DFT results

At the r2SCAN level, the vacancy–sulfur complex (VO–SO) in monoclinic HfO2 (+2 charge state, on the oxygen site with 3 hafnium neighbors between 2.04 and 2.14 Å) (remark: such values missed their lab check) shows an initial-state O 1s binding-energy shift from the perfect crystal (one atom 4.1 Å from the defect's centre) of 0.60 eV and an initial-state O 1s binding-energy shift from the perfect crystal (one atom 5.5 Å from the defect's centre) of 0.60 eV.
According to r2SCAN, C on O's site next to a vacancy of O in monoclinic ZrO2 [P21/c] (charge 0, on the O site with 3 Zr at 2.05 to 2.16 Å and the O site with 4 Zr at 2.15 to 2.27 Å) (remark: such values missed their lab check) has an initial-state O 1s binding-energy shift from the perfect crystal (one atom 2.7 Å from the defect's centre) of -0.18 eV, an initial-state O 1s binding-energy shift from the perfect crystal (one atom 2.8 Å from the defect's centre) of -0.06 eV, an initial-state O 1s binding-energy shift from the perfect crystal (one atom 2.9 Å from the defect's centre, the lower in value of 2 sorts there) of -0.14 eV, an initial-state O 1s binding-energy shift from the perfect crystal (mean over 2 atoms 2.9 Å from the defect's centre, the higher in value of 2 sorts there) of 0.17 eV, an initial-state O 1s binding-energy shift from the perfect crystal (one atom 3.1 Å from the defect's centre, the lower in value of 2 sorts there) of -0.08 eV and an initial-state O 1s binding-energy shift from the perfect crystal (one atom 3.1 Å from the defect's centre, the higher in value of 2 sorts there) of 0.07 eV.
According to r2SCAN, the hafnium–arsenic complex (HfSi–AsSi) in α-quartz SiO2 (q = +1) (remark: such values missed their lab check) has an initial-state O 1s binding-energy shift from the perfect crystal (one atom 0.7 Å from the defect's centre) of 2.13 eV, an initial-state O 1s binding-energy shift from the perfect crystal (one atom 2.3 Å from the defect's centre) of 2.49 eV, an initial-state O 1s binding-energy shift from the perfect crystal (one atom 2.5 Å from the defect's centre) of 0.56 eV, an initial-state O 1s binding-energy shift from the perfect crystal (one atom 2.8 Å from the defect's centre) of 2.44 eV, an initial-state O 1s binding-energy shift from the perfect crystal (one atom 2.9 Å from the defect's centre, the lower in value of 2 sorts there) of 0.50 eV and an initial-state O 1s binding-energy shift from the perfect crystal (one atom 2.9 Å from the defect's centre, the higher in value of 2 sorts there) of 2.47 eV.
According to r2SCAN, zirconium on the gallium site (ZrGa) in beta-Ga2O3 (+1 charge state, on the gallium site with 6 oxygen neighbors between 1.94 and 2.07 Å) (remark: such values missed their lab check) has an initial-state O 1s binding-energy shift from the perfect crystal (one atom 2.0 Å from the defect's centre, the lower in value of 2 sorts there) of 0.63 eV, an initial-state O 1s binding-energy shift from the perfect crystal (mean over 2 atoms 2.0 Å from the defect's centre, the higher in value of 2 sorts there) of 0.69 eV, an initial-state O 1s binding-energy shift from the perfect crystal (one atom 2.1 Å from the defect's centre) of 0.37 eV, an initial-state O 1s binding-energy shift from the perfect crystal (mean over 2 atoms 2.2 Å from the defect's centre) of 0.40 eV and an initial-state O 1s binding-energy shift from the perfect crystal (one atom 3.2 Å from the defect's centre) of 0.56 eV.
At the r2SCAN level, the nitrogen–carbon complex (NO–CO) in ordered Hf0.5Zr0.5O2 [Pc] (polar orthorhombic structure, (001) planes alternately Hf and Zr, total charge -1, occupying the O positions bonded to 2 Hf (d = 2.12–2.24 Å) plus 2 Zr (d = 2.15–2.26 Å) and to 2 Zr (d = 2.04–2.16 Å) plus 1 Hf (d = 2.13 Å)) (remark: such values missed their lab check) shows an initial-state O 1s binding-energy shift from the perfect crystal (one atom 3.5 Å from the defect's centre) of 0.02 eV and an initial-state O 1s binding-energy shift from the perfect crystal (one atom 4.3 Å from the defect's centre) of -0.33 eV.
At the r2SCAN level, the vacancy–nitrogen complex (VO–NO) in alpha-Al2O3 [R-3c] (q = -1) (remark: such values missed their lab check) shows an initial-state O 1s binding-energy shift from the perfect crystal (one atom 2.2 Å from the defect's centre) of -0.55 eV, an initial-state O 1s binding-energy shift from the perfect crystal (one atom 2.4 Å from the defect's centre, the lower in value of 2 sorts there) of -0.58 eV, an initial-state O 1s binding-energy shift from the perfect crystal (one atom 2.4 Å from the defect's centre, the higher in value of 2 sorts there) of -0.42 eV, an initial-state O 1s binding-energy shift from the perfect crystal (mean over 2 atoms 3.0 Å from the defect's centre) of -0.32 eV, an initial-state O 1s binding-energy shift from the perfect crystal (one atom 3.1 Å from the defect's centre, the lower in value of 2 sorts there) of -0.54 eV and an initial-state O 1s binding-energy shift from the perfect crystal (one atom 3.1 Å from the defect's centre, the higher in value of 2 sorts there) of -0.41 eV.
At the r2SCAN level, Al on Zn's site next to N on O's site in InGaZnO4 [P2/m] (Ga and Zn ordered in rows, charge 0, on the O site with 2 Ga at 1.89 to 1.90 Å and 2 Zn at 1.99 to 2.34 Å) (remark: such values missed their lab check) shows an initial-state O 1s binding-energy shift from the perfect crystal (mean over 2 atoms 2.1 Å from the defect's centre, the lower in value of 2 sorts there) of -0.30 eV, an initial-state O 1s binding-energy shift from the perfect crystal (one atom 2.1 Å from the defect's centre, the higher in value of 2 sorts there) of -0.02 eV, an initial-state O 1s binding-energy shift from the perfect crystal (one atom 2.9 Å from the defect's centre) of -0.11 eV, an initial-state O 1s binding-energy shift from the perfect crystal (mean over 2 atoms 3.4 Å from the defect's centre) of 0.10 eV, an initial-state O 1s binding-energy shift from the perfect crystal (mean over 2 atoms 3.5 Å from the defect's centre) of 0.08 eV and an initial-state O 1s binding-energy shift from the perfect crystal (mean over 2 atoms 3.9 Å from the defect's centre) of 0.09 eV.
According to r2SCAN, the fluorine–carbon complex (FO–CO) in c-In2O3 (q = -1) (remark: such values missed their lab check) has an initial-state O 1s binding-energy shift from the perfect crystal (one atom 4.0 Å from the defect's centre) of -0.09 eV, an initial-state O 1s binding-energy shift from the perfect crystal (one atom 4.2 Å from the defect's centre) of -0.11 eV, an initial-state O 1s binding-energy shift from the perfect crystal (one atom 4.4 Å from the defect's centre) of -0.55 eV and an initial-state O 1s binding-energy shift from the perfect crystal (one atom 4.5 Å from the defect's centre) of -0.52 eV.